First-principles data

According to r²SCAN, VTi4Ge3 (#182) has a volume of 15.5 Å³/atom.